Q: What does DFT (r2SCAN) give for an In atom (bonded to 5 O; 3.85 Å from the defect) at interstitial H (charge +1; as a hydroxyl; nearest metals Zn at 2.5 Å, In at 2.6 Å, Ga at 3.0 Å, In at 3.0 Å and In at 3.2 Å) in amorphous-phase InGaZnO₄ (remark: such values missed their lab check, which had only other elements; a learned potential made the glass; includes a lasting rearrangement of the glass; the sign means little, as η is near 1)?
A: The ¹¹⁵In NMR quadrupolar coupling parameter C_Q is 193 MHz and the EFG tensor asymmetry is 0.93.